Calculated properties

Compound; Symmetry; System; Theory; Remark; Result
amorphous In-Ga-Zn oxide (In:Ga:Zn = 3:1:1); -; "O atom (neighbours Ga at 1.94 Å (which has 5 O), Zn at 1.99 Å (4 O), Zn at 2.11 Å (5 O), In at 2.13 Å (4 O); 3.24 Å from the defect) at an O vacancy (charge +1; the missing O was bonded to 3 In; nearest metals In at 1.9 Å, In at 2.1 Å, In at 2.7 Å, Zn at 3.2 Å and In at 3.6 Å)"; r²SCAN; "a learned potential made the glass; this form is never the stable one in HSE06"; "net s spin on the atom (in its PAW sphere) 0.003 electrons; net p spin on the atom (in its PAW sphere) 0.073 electrons"
reactant-side complex (gas-phase protolysis, TaF5 + CH3OH → Ta(CH3O)F4 + HF); -; spin multiplicity 1; r²SCAN-D4//ωB97X-D3(BJ); not checked against measurements; enthalpy at 298 K relative to the separated reactants -104.2 kJ/mol
thermal Ru ALD on Ru(10-15) using (ethylbenzene)(1,3-butadiene)Ru(0) and NH3; -; doses: 10 Pa for 2 s then 100 Pa for 10 s, with 5 s purges, PhEt: ethylbenzene; a mean-field microkinetic model on RPBE//rev-vdW-DF2 (worse than guessing on published processes); "this model missed its lab check; every site acts as a step edge in the model; the precursor already loosens a ligand as it lands; the model has no sink for the precursor's carbon, so any that stays limits growth; no growth of Ru, with solid C favoured; that may be false, as this functional puts deposition too far uphill"; "net Ru growth per cycle (100 °C) 0.00 atoms/nm²; net Ru growth per cycle (200 °C) 0.014 atoms/nm²"
beta-Ga2O3; C2/m; F on O's site next to a vacancy of Ga, charge 0, spin 1, on the Ga site with 4 O at a mean 1.84 Å and the O site with 3 Ga at a mean 1.91 Å, about C1 symmetry, nucleus: O with 3 Ga at 1.86 to 2.01 Å, 4.91 Å from the atom with the most spin; r²SCAN on HSE06 geometries; in a test radical the isotropic part was over 25% off the all-electron value; "isotropic ¹⁷O hyperfine coupling a -38.2 MHz; axial ¹⁷O hyperfine coupling b (A∥ = a + 2b) -38.2 MHz"
Ta(NH3)F5* decomposition to TaF5* and NH3* over the N-terminated (10-11) facet of epsilon-TaN; -; -; harmonic transition-state theory on optB88-vdW//rev-vdW-DF2; "the same calculation in rev-vdW-DF2 missed its lab check on barriers; the barrier may be far too high, as the path may not begin at the reactant's lowest pose"; "log10 of the forward rate constant in s⁻¹ (200 °C) 0.5; log10 of the forward rate constant in s⁻¹ (300 °C) 2.9; log10 of the forward rate constant in s⁻¹ (400 °C) 4.6; log10 of the backward rate constant in s⁻¹ (300 °C, per site at unit coverages) -1.9"
clean amorphous InGaZnO4 surface; -; etch step CHF3(g) → CHF2 (on 1 O) + F (on 1 Ga) (CHF3 breaking its C-F bond), 1.16 nm² surface cell; RPBE//r²SCAN+rVV10; "not checked against measurements; one patch of a glass that a learned potential made"; "adsorption energy before reaction (negative if bound) -0.03 eV; reaction energy (from the separated reactants to the product) -1.07 eV"
Lu-doped wurtzite GaN with Lu on 16.7% of cation sites; -; (0001) thin film under +3% biaxial strain, one quasirandom Ga40Lu8N48 supercell; LDA; not checked against measurements; "lattice constant a 3.335 Å; lattice constant c 5.065 Å"
Ni(OH)⁺ formation from gas-phase NiO(OH) (e⁻ + NiO(OH) → Ni(OH)⁺ + O + 2e⁻); -; -; PBE0-D3(BJ)//ωB97X-D3(BJ); not checked against measurements; thermochemical threshold energy at 0 K 12.15 eV
p(2×2) buckled-dimer reconstruction of clean Si(100); -; etch step SOCl2(g) → Cl (on 1 Si) + SOCl (on 1 Si) (SOCl2 breaking its S-Cl bond), 1.18 nm² surface cell; r²SCAN+rVV10; its k-points omit Γ, so the gap may be too wide; "highest occupied level of the slab (before the step, relative to vacuum) -5.35 eV; lowest unoccupied level of the slab (before the step, relative to vacuum) -4.90 eV"
alpha-quartz silica; P3_221; hydrogen-fluorine pair (H(i)–F(i)), charge +1, spin 1/2, about C1 symmetry, nucleus: Si with 4 O at 1.60 to 1.63 Å, 3.06 Å from the atom with the most spin; PBEsol on HSE06 geometries; HSE06, which gave the structure, may spread the hole too far; net spin on the atom (in its Voronoi cell) 0.000 electrons
solid AsI3; -; molecular crystal, space group R-3, 2 formula units per primitive cell; r²SCAN-D4//rev-vdW-DF2; "the same calculation in rev-vdW-DF2 missed its lab check on differences between like compounds; melting and decomposition are ignored; the crystal's bond lengths may be wrong, to judge by measurements; the molecule's bonding changes as it leaves the crystal; the crystal's vibrations may need more k-points"; "log10 of the vapor pressure in Pa (25 °C) 1.4; log10 of the vapor pressure in Pa (150 °C) 5.3; log10 of the vapor pressure in Pa (200 °C) 6.2; log10 of the vapor pressure in Pa (250 °C) 7.0; sublimation temperature at a vapor pressure of 1 Torr 315 K"
CHOH adsorbed on O-precovered Mo(110) with 6.2 O atoms per nm²; -; surface cell area 1.12 nm²; rev-vdW-DF2; -; "shortest bond from adsorbate C to surface Mo 2.15 Å; shortest bond from adsorbate O to surface Mo 2.25 Å; C-H bond length within the adsorbate 1.10 Å; C-O bond length within the adsorbate 1.52 Å; O-H bond length within the adsorbate 0.98 Å"
an isolated pair of neutral Y and Ru atoms; -; lowest electronic state found, spin-unrestricted; scalar-relativistic LDA; unlike r2SCAN's; "net number of unpaired spins (0.4 Å apart) 3; net number of unpaired spins (0.45 Å apart) 1"
the gas-phase ion-pair formation e⁻ + MoMeCl → MoCl⁺ + CH3⁻ + e⁻; -; -; PBE0-D3(BJ)//ωB97X-D3(BJ); not checked against measurements; thermochemical threshold energy at 0 K 10.51 eV
formation of [Ti(C5H7NO4)(OH)2(H2O)] from [Ti(OH)4(H2O)2] and C5H9NO4 in aqueous solution with release of 3 H2O; -; ligand, in any protonation state: L-glutamate; PBE0-D3(BJ)/SMD//B3LYP-D4 with no outer waters; not checked against measurements, and ωB97M-V/SMD's mean absolute error on binding constants is 8.1 log units; log10 of the equilibrium constant at 25 °C 9.0
gas-phase reaction Lu(OiPr)3 → LuH(OiPr)2 + Me2CO; -; -; transition-state theory on CCSD(T)//PBE0-D3(BJ); "not checked against measurements; the saddle lies below the separated products"; "log10 of the high-pressure rate constant in s⁻¹ (200 °C) -5.4; log10 of the high-pressure rate constant in s⁻¹ (300 °C) -1.1; log10 of the high-pressure rate constant in s⁻¹ (400 °C) 1.9"
gas-phase reaction Bi(NMe2)2 → Bi(NMe2) + NMe2; -; -; a collision-limit estimate on ωB97M(2)//PBE0-D3(BJ); "not checked against measurements; a ground state's spin is unsure"; "log10 of an upper bound on the high-pressure rate constant in s⁻¹ (200 °C) 3.8; log10 of an upper bound on the high-pressure rate constant in s⁻¹ (300 °C) 6.6; log10 of an upper bound on the high-pressure rate constant in s⁻¹ (400 °C) 8.5"
amorphous InGaZnO_x (In/Ga/Zn molar ratio 3/1/2); -; "Ga atom (bonded to 5 O; 3.03 Å from the defect) at an O vacancy (charge 0; the missing O was bonded to 2 In, 1 Ga and 1 Zn; nearest metals Ga at 1.5 Å, In at 1.9 Å, Zn at 2.0 Å, In at 2.6 Å and Ga at 3.0 Å)"; r²SCAN; "such values missed their lab check; a learned potential made the glass"; "quadrupole coupling C_Q of ⁷¹Ga 11.3 MHz; field-gradient asymmetry η 0.58"
a Si dangling bond (backed by three C) near the interface of SiO2 on the polar faces of 4H-SiC; -; 0.8 Å into the 4H-SiC from interface 1, the Si face, (0001), of 4H-SiC against SiO2, total charge 0, reaction: Si• + H2 → Si-H + H; r²SCAN+rVV10; "one path at one site in one model; the released atom ends up bonded, not free; the same calculation in HSE06 missed its lab check"; "forward barrier 0.87 eV; reverse barrier 2.06 eV; reaction energy (final less initial state) -1.19 eV"
CoSi2 (cobalt disilicide); Fm-3m; freestanding 1.23-nm-thick (111)-oriented thin film, 12 atomic layers, Si termination top and bottom, bulk-truncated d12(Si–Co) = 0.77 Å, ordered F adatoms (8.2 nm⁻²) on the top face only, 300 K, I ∥ [1-21]; r²SCAN; not checked against measurements; "ballistic conductance per width (Fermi level shifted by -0.2 eV) 12.1 G₀/nm; ballistic conductance per width (Fermi level shifted by -0.1 eV) 12.1 G₀/nm; ballistic conductance per width (Fermi level shifted by +0.1 eV) 9.89 G₀/nm; ballistic conductance per width (Fermi level shifted by +0.2 eV) 8.70 G₀/nm"
Ti5Si3 (pentatitanium trisilicide); P6_3/mcm; tin interstitial; r²SCAN; "not checked against measurements; it pushes an atom of Si off its site"; solution energy (against bulk Sn) 1.03 eV
(110) surface of MgF2; -; reaction Mg* + 2 F* + 2 CO(g) → Mg vacancy + MgF2(CO)2(g) at a top Mg atom (originally bonded to 5 F), 1.58 nm² surface cell; ωB97M-V//r²SCAN+rVV10; not checked against measurements; overall reaction energy per atom removed 5.18 eV
the reaction [RuCl2(CO)3]2(g) + 26/3 SiH2I2(g) → Ru2Si3(s) + 13/3 SiI4(g) + 4/3 SiHCl3(g) + 6 CO(g) + 8 H2(g); -; -; RPBE//rev-vdW-DF2; this method missed its lab check, putting depositions too far uphill; "electronic reaction energy 0.01 eV; reaction free energy with each gas at 1 bar (200 °C) -5.99 eV; reaction free energy with each gas at 1 bar (300 °C) -7.10 eV; reaction free energy with each gas at 1 bar (400 °C) -8.22 eV"
tetragonal-phase (P4mm) PbZr0.5Ti0.5O3(001) with IrO2-terminated SrIrO3(001) top and bottom contacts shorted together; -; 17 cation planes thick, ending in PbO, ordered alloy, cubic perovskite SrIrO3 strained to fit the film, abrupt single-domain model, planes counted from the interface that the polarization points away from; r²SCAN+rVV10; not checked against measurements; "out-of-plane polar cation-anion offset in cation plane 1 0.37 Å; out-of-plane polar cation-anion offset in cation plane 2 0.31 Å; out-of-plane polar cation-anion offset in cation plane 3 0.42 Å; out-of-plane polar cation-anion offset in cation plane 4 0.32 Å; out-of-plane polar cation-anion offset in cation plane 5 0.43 Å; out-of-plane polar cation-anion offset in cation plane 6 0.32 Å"